DFT results

compound, case, method, remark, interlayer shear mode (SM) frequency for rigid layers [cm^-1], rigid-layer LBM frequency [cm^-1]
AA-stacked bilayer 1T-CdBr₂, "sites lettered from the bottom, anions in capitals", optB86b-vdW, not checked against measurements, 13.4, 25.8